DyCuS2 [Pnma] | r²SCAN | nearest-neighbour bond length d(Cu–S): 2.29 Å | nearest-neighbour bond length d(Dy–S): 2.66 Å
ZrZnSb2 [Amm2] | r²SCAN | nearest-neighbour bond length d(Zn–Sb): 2.70 Å | nearest-neighbour bond length d(Zr–Zn): 2.92 Å
triclinic C19H15OP [P-1, No. 2] | r2SCAN+rVV10 | nearest-neighbour bond length d(C–H): 1.08 Å | nearest-neighbour bond length d(C–O): 1.22 Å | d_NN(C–C): 1.38 Å | nearest-neighbour bond length d(C–P): 1.83 Å
monoclinic IrPSe [P2_1/c, No. 14] | r²SCAN | nearest-neighbour bond length d(Ir–P): 2.33 Å | nearest-neighbour bond length d(P–Se): 2.36 Å